rhombohedral ordered Mg0.25Zn0.75S0.5Se0.5 (No. 166)
functional: DFT (r2SCAN)
E_f: -0.85 eV atom⁻¹